First-principles data

r²SCAN+SOC predicts that C5H7Cl2N5 [Pnma] has a magnitude of the valence-band spin splitting of 0.00 meV, a k-linear spin-splitting coefficient of the valence band of 0.00 eV Å, a conduction-electron spin splitting of 0.00 meV and a linear spin-splitting coefficient of the conduction band of 0.00 eV Å.